First-principles data

We ran r²SCAN on the (211) surface of Ca<sub>2</sub>Ta<sub>2</sub>O<sub>7</sub> (space group Fd-3m) and found that its surface energy σ is 1.8 J/m².

When Cu<sub>2</sub>ZnNiO<sub>4</sub> (space group C2/m) is calculated with r2SCAN+U, the E<sub>f</sub> is -1.1 eV/atom.

When PdBe<sub>4</sub>B (space group R3m) is calculated with r²SCAN, the shear modulus of elasticity is 140 GPa and the Young's modulus is 333 GPa.

When the (100) surface of CuHg2GaTe4 (space group P-42m) is calculated with r2SCAN+rVV10, the surface energy σ is 0.5 J/m².

When Sr<sub>3</sub>CaSc<sub>3</sub>In<sub>4</sub>GaO<sub>16</sub> (space group Pm) is calculated with r²SCAN, the electron Fröhlich coupling constant α is 1.67, the large-polaron binding energy E<sub>p</sub> (electrons) is 113.3 meV, the Fröhlich polaron mass for electrons is 0.531 mₑ, the Fröhlich polaron coupling constant α<sub>h</sub> of valence-band holes is 7.16, the average LO phonon energy is 66 meV and the ε<sub>∞</sub> (polaron model input) is 4.16.

When Bi<sub>2</sub>FeGaO<sub>6</sub> (space group P1) is calculated with r2SCAN+U, with HSE06's ε∞, the highest longitudinal piezoelectric g constant is 164.7 mV m/N, the maximum thickness-extensional electromechanical coupling k_t² is 25.2 %, the highest piezoelectric coupling k² for thickness-shear vibration is 37.9 % and the max. harvester FoM e<sub>31</sub>,f²/ε is 26.8 GPa.

When Sc<sub>2</sub>GaAl (space group Fm-3m) is calculated with r2SCAN+rVV10, the theoretical density is 4.13 g/cm^3, the decomposition energy ΔE<sub>d</sub> (compound minus competing phases) is 64 meV/atom, the cohesion energy is 4.34 eV/atom and the electronic DOS g(E<sub>F</sub>) is 0.38 per eV per atom.

We ran HSE on BiNOF<sub>6</sub> (space group Pa-3) and found that its calculated minimum direct band gap is 4.97 eV.

When MnPdPt<sub>2</sub>O<sub>6</sub> (space group P1) is calculated with r2SCAN+U, the atomic volume is 12 Å^3/atom.

We ran HSE on GaGe<sub>2</sub>AsTe<sub>6</sub> (space group R3) and found that its calculated minimum direct band gap is 1.12 eV.

When rocksalt LuTe is calculated with r²SCAN, the E<sub>f</sub> is -1.2 eV/atom.

We ran HSE on CsSn2I5 (space group Cmmm) and found that its calculated E<sub>g</sub> is 1.1 eV.